{"compound": "tetragonal ZnCdS2", "space_group": "P-4m2, no. 115", "method": "LDA", "E_mix (ref. ZnS and CdS, both F-43m) [meV atom⁻¹]": 16.21}